Calculated properties

Within MACE-MPA-0 (machine-learned potential), Cd2 Yb1 (P63/mmc) is found to have an atomic volume of 25.7 A^3/atom.